{"formula": "monoclinic Cs2Ac2SeS3", "sg": "Pm", "case": "under uniaxial strain of -0.8% in the [100] direction", "xc": "DFT (r2SCAN)", "first-shell Ac bond distance (max.) [angstrom]": 3.132, "average strain perpendicular to the loading direction [%]": 0.221}